First-principles data

1. Na3SbS4 [I-43m], (001) surface, 10.7 Å film: PBEsol E_vac − E_CBM 4.18 eV
2. zinc-blende aluminum arsenide, (110) face, 12.2 Å thin film: r2SCAN γ_surf 0.86 J m⁻²
3. CdI2-type ferrous chloride, two-dimensional crystal, 1L: LDA magnetization M 1.33 μ_B/atom
4. HfWN₂ [P6̄m2, #187], neutral interstitial oxygen atom, 36-atom supercell: PBE greatest distance moved by any host atom 2.071 angstrom
5. MnS2 [Pa-3], (001) surface, 10.9 Å film: PBEsol DOS near E_F (about ±0.2 eV) 0.765 states/eV per atom, DOS spin polarization near E_F -58.90 %, largest on-site spin moment 2.639 Bohr magnetons
6. B₂AsSb [R3m, #160], substitutional sulfur on the arsenic site, doped with 25% sulfur: LDA cell parameter a 3.526 angstrom, length of lattice vector c 17.08 angstrom, mean distance between the dopant and its 4 nearest neighbours 2.128 angstrom, relative variation of the volume per atom -0.698 %
7. NbMo [Cmm2, #35], neutral niobium-site vacancy (site 3 of 3), 24-atom supercell: r2SCAN DOS near E_F (about ±0.4 eV) 0.783 states/eV per atom
8. ReSTe [F4̄3m, #216]: r2SCAN calculated E_gap 0.24 eV